Calculated properties

crystal; case; functional; remark; result
clean Ru(0001); "reaction Ru(tmm)(CO)3 → C7H5O3Ru* + H* (by C-H scission; Ru(tmm)(CO)3 = tricarbonyl(trimethylenemethane)ruthenium) at a full inhibitor layer of HCOOH (bound by HCOOH → CHO2* + ½ H2; 7.6 per nm²), less one molecule per cell,, 1.57 nm² supercell, gas pressure 10 Pa"; transition-state theory on rev-vdW-DF2//r²SCAN+rVV10; "not checked against measurements; an unconfirmed saddle; the inhibitors move aside, over an unknown barrier; with estimated vibrations"; "Arrhenius activation energy of the reaction from the adsorbed state (250 °C) 1.73 eV; log10 of the rate constant of the reaction from the adsorbed state in s⁻¹ (250 °C) -3.6; log10 of the reverse rate constant in s⁻¹ (250 °C) 11.0; log10 of the reaction probability per collision (250 °C) -16.3"
amorphous InGaZnO4 with one O atom replaced by N; where the host O had bonds of 1.81 Å to Ga, 2.00 Å to Zn and 2.10 Å to In; HSE06; "a learned potential made the glass; not checked against measurements, and a related check on crystals missed; one site in one model"; "reaction energy of filling the O vacancy (negative if favourable) (from ½N2, charge 0 when empty and -1 when filled, Fermi level at the conduction band minimum) 0.75 eV; reaction energy of filling the O vacancy (negative if favourable) (from ½N2, charge +2 when empty and -1 when filled, Fermi level at the conduction band minimum) 0.74 eV"